Simulation summary

Task: estimate the LAK on r2SCAN geometries result for an O atom (bonded to 2 In and 1 Zn; 3.47 Å from the defect) at interstitial H (charge -1; as H on metal; nearest metals Zn at 1.6 Å, Zn at 1.7 Å, Zn at 3.0 Å, Ga at 3.1 Å and Zn at 3.2 Å) in InGaZnO₄ in the amorphous state (remark: such values missed their lab check; a learned potential made the glass; usually not the lowest form at this charge).
Answer: ¹⁷O quadrupole coupling C_Q (eQV_zz/h) 2.92 MHz